PBEsol run on Rb2PtSe2 (rubidium platinum selenide) in Immm, +3.6% equibiaxial strain in (100), other strain components zero finished: E(ε) − E(0) = 12.82 meV per atom, mean in-plane stress σ∥ (positive = tensile) = 1.826 GPa
PBEsol run on GaScIn2N4 (gallium scandium indium nitride) in Cm, (100)-plane biaxial strain: -2% finished: E(ε) − E(0) = 12.67 meV per atom, mean in-plane stress σ∥ (positive = tensile) = -9.154 GPa
SevenNet-l3i5 (machine-learned potential) run on rutile germanium(IV) oxide in P42/mnm, uniaxial strain ε = +0.8% along [001] finished: E(ε) − E(0) = 0.715 meV per atom, uniaxial normal stress (compression negative) = 2.927 GPa
r2SCAN run on RbLiCl2 (rubidium lithium chloride) in P4/nmm, uniaxial ε_[001] = +2.4%, ε⊥ = 0 finished: E(ε) − E(0) = 1.796 meV per atom, uniaxial normal stress (compression negative) = 0.880 GPa
MEAM (force field) run on L12 CrNi3, uniaxial strain ε = +1% along [001] finished: E(ε) − E(0) = 0.431 meV per atom, uniaxial normal stress (compression negative) = 1.258 GPa
r2SCAN run on Ge3Si5 in P-4m2, (110)-plane biaxial strain: +3.6% finished: E(ε) − E(0) = 26.45 meV per atom, mean in-plane stress σ∥ (positive = tensile) = 5.421 GPa
LDA run on half-Heusler TiPdGe, (110)-plane biaxial strain: -0.75% finished: E(ε) − E(0) = 1.793 meV per atom, mean in-plane stress σ∥ (positive = tensile) = -2.066 GPa
vdW-DF-cx run on strontium titanium trioxide (SrTiO3) in R-3, (10-10)-plane biaxial strain: +3% finished: E(ε) − E(0) = 14.40 meV per atom, mean in-plane stress σ∥ (positive = tensile) = 5.668 GPa
r2SCAN run on ScInS2 (scandium indium sulfide) in R3m, (0001)-plane biaxial strain: -2.4% finished: E(ε) − E(0) = 9.865 meV per atom, mean in-plane stress σ∥ (positive = tensile) = -2.881 GPa
MS1 run on Cd2SSe in R3m, (0001)-plane biaxial strain: +1.5% finished: E(ε) − E(0) = 2.917 meV per atom, mean in-plane stress σ∥ (positive = tensile) = 1.314 GPa
MACE-MPA-0 (machine-learned potential) run on MgZnSe2 (magnesium zinc selenide) in P3m1, uniaxial strain ε = -2% along [0001] finished: E(ε) − E(0) = 2.228 meV per atom, uniaxial normal stress (compression negative) = -1.362 GPa
PET-OMat-S+D3(BJ) (machine-learned potential) run on Sr2H4SeS3 in Cm, -1% uniaxial strain along [001] finished: E(ε) − E(0) = 0.126 meV per atom, uniaxial normal stress (compression negative) = -0.173 GPa